Calculated properties

- tetragonal GaIr5Sc4 (P4/mmm, No. 123): r²SCAN colour parameter L* 76, CIELAB a* -1, color parameter b* 14, C* 14
- rhombohedral Mg2Rh3Zr2 (R-3m, No. 166): r²SCAN average imaginary part of the interband relative permittivity (800–2500 nm) 33
- orthorhombic Ag2BaMg5 (Immm, No. 71): r²SCAN partial DOS of Ba 5d states at E_F per eV and Ba atom 1.44, partial DOS of Ag 4d states at E_F per eV and Ag atom 0.028
- orthorhombic EuInRh (Pnma, No. 62): r²SCAN nearest-neighbour Rh–In distance 2.77 angstrom, nearest-neighbour Eu–Rh distance 3.09 angstrom
- monoclinic C32H22CuF2N6S4 (C2/m, No. 12): HSE06 theoretical band gap 2.00 eV
- monoclinic Se6Sn3Te (P2_1/m, No. 11): r2SCAN+rVV10 heat of formation -0.29 eV per atom
- cubic Ba2LaO6Sb (Fm-3m, No. 225): r²SCAN theoretical band gap 4.94 eV
- triclinic C12H8O4 (P-1, No. 2): r2SCAN+rVV10 C11 20.1 GPa, C12 11.9 GPa, C13 16.2 GPa, C22 30.8 GPa, C23 52.5 GPa, C33 130 GPa